Simulation summary

## LiTb2Pd5 in I4/mmm
r2SCAN meta-GGA results
shear modulus: 57 GPa
E: 147 GPa